Computed values

r2SCAN+rVV10 gives C9H11N3O2 [Cc] an electrons per atom (filled shells, C 2p) of 2.7, a band centre from the valence band top (filled shells, C 2p) of -5.07 eV, an electrons per atom (filled shells, H 1s) of 0.6, a band centre from the valence band top (filled shells, H 1s) of -6.10 eV, an electrons per atom (filled shells, O 2p) of 4.4 and a band centre from the valence band top (filled shells, O 2p) of -5.12 eV.
r²SCAN gives monoclinic Y4PdPSe2 [P2/m, #10] an electrons per atom (filled shells, Se 4p) of 4.6 and a band centre from the Fermi level (filled shells, Se 4p) of -4.59 eV.
r²SCAN predicts that Sr2YSbO6 [P21/c] has an electrons per atom (filled shells, O 2p) of 5.1 and a band centre from the valence band top (filled shells, O 2p) of -1.48 eV.
r2SCAN+rVV10 gives C17H16O4S [Cc] an electrons per atom (filled shells, S 3p) of 3.9 and a band centre from the valence band top (filled shells, S 3p) of -3.05 eV.